Simulation summary

1. Mg-Zr co-doped wurtzite Al0.75Sc0.25N with 2.08% Mg and 2.08% Zr on the cation sites, σ = 0, Al34Sc12ZrMgN48 SQS (one configuration), homogeneous P reversal, wurtzite → h-BN-like → inverted wurtzite: DFT-LDA (remark: the same calculation in r2SCAN+rVV10 missed its lab check; real films switch at far lower fields) E_c,int from the path's maximum slope, forward direction 11.8 MV/cm, intrinsic switching field from the maximum slope of the energy path, backward 10.9 MV/cm
2. cation-codoped polar orthorhombic ZrO2 containing Sc (3.12% of cation sites) and V (3.12% of cation sites), fully relaxed at zero stress, one Zr30ScVO64 special quasirandom structure, uniform switching path that exchanges the polar and spacer layers: DFT-LDA (remark: the same calculation in r2SCAN+rVV10 missed its lab check; real films switch at far lower fields) E_c,int from the path's maximum slope, forward direction 8.8 MV/cm, intrinsic switching field from the maximum slope of the energy path, backward 8.8 MV/cm
3. Sn-doped polar orthorhombic ZrO2 (Pca2₁) with Sn on 6.25% of cation sites, ε = +2% (biaxial), (001) film, Zr30Sn2O64 SQS supercell, uniform P reversal, spacer and polar layers trading places: r2SCAN meta-GGA (remark: the same calculation in r2SCAN+rVV10 missed its lab check; real films switch at far lower fields) E_c,int from the path's maximum slope, forward direction 23.8 MV/cm, intrinsic switching field from the maximum slope of the energy path, backward 29.7 MV/cm
4. cation-codoped polar orthorhombic ZrO2 containing Sr (3.12% of cation sites) and W (3.12% of cation sites), unstressed, one Zr30SrWO64 SQS, uniform polarization inversion, SA-type oxygen displacement across the cation planes, Pbcm structure on the path: r2SCAN meta-GGA (remark: the same calculation in r2SCAN+rVV10 missed its lab check; real films switch at far lower fields) E_c,int from the path's maximum slope, forward direction 14.9 MV/cm, intrinsic switching field from the maximum slope of the energy path, backward 15.8 MV/cm